Computed values

Compound & Symmetry & Theory & Remark & Alloy formation enthalpy from the I4/mcm parent compounds Co$_{2}$B and Co$_{2}$Al [meV/atom] \\
\hline
Co$_{8}$AlB$_{3}$ & P422 & OFR2 & doubtful: it includes the strain energy of another functional's geometry & 49.79 \\